1. zirconium boride ZrB$_{2}$ [P6/mmm], AlB$_{2}$ prototype, [2-1-10] tensile loading, all other stresses zero: RPBE true stress at 1% elongation 4.99 GPa, true stress at 2.5% elongation 11.9 GPa, true stress at 5% elongation 22.2 GPa, true stress at 7.5% elongation 30.9 GPa, true stress at 10% elongation 38.1 GPa
2. monoclinic HfO$_{2}$, Y–In defect pair (Y$_\text{Hf}$–In$_\text{Hf}$), charge -1, spin 1/2, about C1 symmetry, nucleus: O with 2 Hf at 2.10 to 2.13 Å and 1 In at 2.50 Å, with the most spin: HSE06 (remark: this charge is never the stable one) principal component of A(¹⁷O) with the smallest absolute value 76.1 MHz, ¹⁷O HFC principal value A$_{ii}$ (second largest in magnitude) 77.2 MHz, oxygen-17 hyperfine interaction tensor eigenvalue farthest from zero -283 MHz, core correction A$_{1c}$ to the ¹⁷O Fermi-contact hyperfine coupling 102 MHz
3. rock salt-type GaN:Li,Si (4.17% Li, 8.33% Si, relative to all cations), cell and ions relaxed to zero stress, single Ga$_{42}$Si$_{4}$Li$_{2}$N$_{48}$ SQS cell: r2SCAN (remark: not checked against measurements) cell length a 4.200 Å
4. thermal ALD of ZrAl3 on Al-terminated D023-ZrAl3(110) from Zr(N(CH3)2)4, then AlCl3, then H2, doses: 10 Pa for 2 s then 100 Pa for 10 s then 100 Pa for 10 s, with 5 s purges: a mean-field microkinetic model on r2SCAN+rVV10//rev-vdW-DF2 (worse than guessing on published processes) (remark: this model missed its lab check; growth from the precursor alone may be false; the model has no sink for the precursor's carbon, so any that stays limits growth; some by-products' volatility is assumed; saturation is unsure, as dense layers rebuild the surface; no growth of ZrAl3, with solid ZrC favoured; that may be false, as this functional puts deposition too far uphill) net Al loading per cycle at T = 300 °C -0.033 atoms/nm², net Zr loading per cycle at T = 300 °C -0.011 atoms/nm²
5. Pr:HfO$_{2}$ in the antipolar Pbca phase, 6.25 cation% Pr, with compensating V_O on 1.56% of O sites, cell and ions relaxed to zero stress, single Hf$_{30}$Pr$_{2}$O$_{63}$ SQS cell: PBEsol (remark: not checked against measurements) minimum pseudocubic lattice parameter 5.036 Å, intermediate edge length of the pseudocubic cell 5.085 Å, long-axis lattice parameter of the pseudocubic cell 5.242 Å
6. additional germanium atom in the amorphous Ta$_{39}$Al$_{14}$N$_{47}$ matrix, optimized from starting points in the largest free-volume pockets, avg. over sites: RPBE on r2SCAN geometries (remark: not checked against measurements; a learned potential made the glass) heat of solution relative to bulk Ge 2.25 eV
7. ordered Ga$_{0.25}$Al$_{0.75}$P [P-43m], Ga-site Ba (Ba$_\text{Ga}$), atomically ordered alloy: r2SCAN with HSE06 band edges (remark: this method missed its lab check on levels) zero-phonon line for electron capture in charge state 0 1.23 eV, reorganisation energy λ for electron capture by a centre of charge 0 0.30 eV, average phonon energy for electron capture in charge state 0 25 meV, lower bound on the Huang–Rhys factor S for electron capture in charge state 0 12.1, classical barrier for nonradiative electron capture in the 0 charge state 0.72 eV, PL FWHM (300 K, electron capture, initial charge 0) 0.30 eV
8. β-Ga$_{2}$O$_{3}$, Zn–C defect pair (Zn$_\text{Ga}$–C$_\text{O}$), charge 0, spin 1/2, on the Ga site with 4 O at a mean 1.84 Å and the O site with 3 Ga at a mean 1.87 Å, about C1 symmetry, nucleus: O with 1 C at 1.46 Å and 2 Ga at 2.00 Å, 1.46 Å from the atom with the most spin: HSE06 Fermi contact hyperfine coupling a$_{iso}$ of ¹⁷O -8.27 MHz, uniaxial hyperfine constant b of the oxygen-17 nucleus (A∥ = a + 2b) -11.0 MHz, eQV_zz/h at the ¹⁷O nucleus -7.02 MHz, electric field gradient asymmetry parameter 0.57, local spin population from Voronoi analysis 0.061 electrons, s-projected spin magnetization within the atom's PAW sphere 0.001 electrons
9. Al(100) slab, initially bare, with Br surface coverage of 6.3 atoms per square nanometre, reaction 1/2 Br2(g) → Br(surface), simulation cell with a 1.27 nm² cross-section parallel to the surface: r2SCAN+rVV10 (remark: this method missed its lab check; a rebuilt layer, which a real surface needn't reach) avg. reaction energy, zero to current coverage -2.03 eV, ΔE$_{r}$ averaged over the coverage interval starting at 3.1 nm⁻² and ending at this coverage -2.02 eV
10. rutile TiO$_{2}$ [P4$_{2}$/mnm], Ti-site Ru (Ru$_\text{Ti}$), charge +3, spin 1/2, about Cs symmetry, nucleus: Ti with 6 O at 1.88 to 2.14 Å, 3.68 Å from the atom with the most spin, mean of 4 alike: HSE06 (remark: hardly checked against measurements for such a metal) isotropic part of the ⁴⁷Ti hyperfine tensor -1.81 MHz, dipolar hyperfine constant T for ⁴⁷Ti (A∥ = a$_{iso}$ + 2T) -0.28 MHz
11. Si dangling bond (backed by two C and one N) with Al substituted for the Si, near the interface of nitrided SiO$_{2}$ on 4H-SiC(11-20), 0.7 Å into the 4H-SiC from interface 2: HSE06 (remark: one site in one model) total spin magnetic moment (q = +1) 1 Bohr magnetons, Al–N bond length, the shortest bond of the Al atom, in charge state +1 1.741 Å, q$_{IAO}$(Al), charge state +1 1.17 e, largest Hirshfeld-projected spin on any one atom, an C atom, charge state +1 0.59 Bohr magnetons
12. Ru on the Sc site at the Σ3 (112)[1-10] symmetric tilt GB in L1_2 Al$_{3}$Sc, 1.22 at/nm² of solute: PBEsol + Landauer transport (remark: the same calculation in r2SCAN missed its lab check on pure metals' clean boundaries; may not be converged) increase in resistance-area product over the clean boundary 0.25 fΩ m², specific resistance (resistance × area) 1.99 fΩ m², electron reflection coefficient R (mean) 52.9 %, conductance per area from the Landauer formula 0.2660 ×10¹⁵ S/m²